Calculations on K2PtCl6-type cesium hexachlorotechnetate(IV) (at T = 300 K) with r²SCAN+rVV10 yield a median free path of the heat carriers of 15 nm, a median speed of heat-carrying phonons of 1.5 km/s and a median lifetime of heat-carrying phonons of 7.6 ps.

With DFT-r2SCAN, we obtain for Lu2BaO4 (Fd-3m) (at T = 300 K) a median free path of the heat carriers of 85 nm, a median speed of heat-carrying phonons of 2.3 km/s and a median lifetime of heat-carrying phonons of 29 ps.

Calculations on cubic barium metastannate (at T = 600 K) with DFT-r2SCAN yield a median free path of the heat carriers of 6.5 nm, a median speed of heat-carrying phonons of 3.3 km/s and a median lifetime of heat-carrying phonons of 2.8 ps.

Calculations on Ca2SnO4 (dicalcium stannate) (Pbam) (at T = 300 K) with DFT-r2SCAN yield a median free path of the heat carriers of 33 nm, a median speed of heat-carrying phonons of 3.5 km/s and a median lifetime of heat-carrying phonons of 8.4 ps.

Calculations on YbBi2O4Br (P4/mmm) (at 300 K) with DFT-r2SCAN yield a median free path of the heat carriers of 32 nm, a median speed of heat-carrying phonons of 2.1 km/s and a median lifetime of heat-carrying phonons of 16 ps.

With DFT-r2SCAN, we obtain for La4Ge3S12 (R3c) (at T = 300 K) a median free path of the heat carriers of 5.4 nm, a median speed of heat-carrying phonons of 1.7 km/s and a median lifetime of heat-carrying phonons of 3.2 ps.

Calculations on Ag2PbO2 (C2/c) (at 300 K) with DFT-r2SCAN yield a median free path of the heat carriers of 12 nm, a median speed of heat-carrying phonons of 1.3 km/s and a median lifetime of heat-carrying phonons of 9.7 ps.

Calculations on Mg3NF3 (Pm-3m) (at T = 600 K) with DFT-r2SCAN yield a median free path of the heat carriers of 15 nm, a median speed of heat-carrying phonons of 4.7 km/s and a median lifetime of heat-carrying phonons of 2.9 ps.

With r²SCAN+U, we obtain for Ni5Ca6O15 (P21) (at T = 600 K) a median free path of the heat carriers of 8.9 nm, a median speed of heat-carrying phonons of 3.4 km/s and a median lifetime of heat-carrying phonons of 2.5 ps.

With DFT-r2SCAN, we obtain for AlBaSiH (P3m1) (at T = 600 K) a median free path of the heat carriers of 51 nm, a median speed of heat-carrying phonons of 2.9 km/s and a median lifetime of heat-carrying phonons of 17 ps.

Calculations on Sn2Ir (Fm-3m) (at T = 600 K) with DFT-r2SCAN yield a median free path of the heat carriers of 6.3 nm, a median speed of heat-carrying phonons of 1.7 km/s and a median lifetime of heat-carrying phonons of 3.1 ps.

Calculations on Cd2OS (Cm) (at 300 K) with DFT-r2SCAN yield a median free path of the heat carriers of 21 nm, a median speed of heat-carrying phonons of 1.7 km/s and a median lifetime of heat-carrying phonons of 14 ps.